When Sn substituting for Ga in Y2CuGa in P4/mmm (1 in 8) is calculated with DFT (PBEsol), the density of states N(E) averaged over approximately E<sub>F</sub> ± 0.4 eV is 0.708 states/eV per atom.

We ran HSE06 hybrid DFT on Pt<sub>2</sub>ZnGa<sub>2</sub> in P-3m1, No. 164 and found that its density of states N(E) averaged over approximately E<sub>F</sub> ± 0.4 eV is 0.255 states/eV per atom, its G<sub>H</sub> is 51.96 GPa, its E<sub>Hill</sub> is 139.7 GPa, its elastic stiffness coefficient c<sub>11</sub> is 207.8 GPa, its elastic stiffness coefficient c<sub>12</sub> is 101.3 GPa and its elastic stiffness coefficient c<sub>13</sub> is 118.1 GPa.

When TiAgZnIn in P4mm, No. 99 is calculated with r2SCAN meta-GGA, the cell volume per atom is 17.3 Å³ per atom.

When a neutral Ba-on-Ti antisite in Ba2Ti2O5 in P4/mmm (36-atom cell) is calculated with SCAN+rVV10, the density of states N(E) averaged over approximately E<sub>F</sub> ± 0.4 eV is 0.320 states/eV per atom.

We ran HSE06 hybrid DFT on neutral Va<sub>Sc</sub> in MgScGa in P31m, No. 157 (27-atom cell, chemical potentials of the pure elements) (remark: doubtful: it includes the strain energy of another functional's geometry) and found that its E<sub>f</sub> is 2.94 eV.

When As<sub>O</sub> in ilmenite CdSnO<sub>3</sub> (substitution level 1/24) is calculated with r2SCAN meta-GGA, the substitutional energy is 6.21 eV.

We ran r2SCAN meta-GGA on a (010) film of Y2GeAs (about 11 Å thick (on the ordered crystal's own axes), with Lu for the outermost Y) and found that its density of states N(E) averaged over approximately E<sub>F</sub> ± 0.2 eV is 0.370 states/eV per atom.

When a vanadium atom occupying a silver lattice site in Ag<sub>2</sub>CdSiS<sub>4</sub> in Pmn2<sub>1</sub>, No. 31 (substitution level 1/8) is calculated with r2SCAN+D3(BJ)-ATM, the M<sub>tot</sub> per cell is 3.926 μ_B and the max. atomic spin moment m<sub>s</sub> is 2.744 μ_B.

When a neutral S vacancy (site 2 of 5) in Ti2Pt3S5Se5 in P3m1 (45-atom cell, from the pure elements) is calculated with HSE06+D3(BJ) (remark: doubtful: it includes the strain energy of another functional's geometry), the E<sub>f</sub> is 2.44 eV.

We ran HSE06 hybrid DFT on Sr<sub>2</sub>AsCl in R-3m, No. 166 and found that its unit-cell edge length a is 4.516 Å, its c lattice constant is 21.48 Å, its density ρ is 3.751 g/cc, its mean nearest-neighbour distance is 3.109 Å and its separation of the closest pair of atoms is 3.051 Å.

We ran r2SCAN meta-GGA on Hf2ZnSi in P21/m and found that its separation of the closest pair of atoms is 2.420 Å.

When neutral H<sub>i</sub> in RbScCr<sub>2</sub>O<sub>8</sub> in C2/m, No. 12 (48 atoms per supercell) is calculated with r2SCAN meta-GGA, the largest displacement magnitude among host-lattice atoms is 0.283 Å.